DFT-r2SCAN predicts that La3Cu2 (I4/mmm) has a volume of 27.0 Å³/atom.
MACE-MPA-0 (machine-learned potential) gives Y2Fe3CoGe4 (C222) a volume of 15.9 Å³/atom.